Within PW91, an In5AlN6(10-10) slab in P31m (film thickness 5.2 Å) is found to have an IP of 5.02 eV.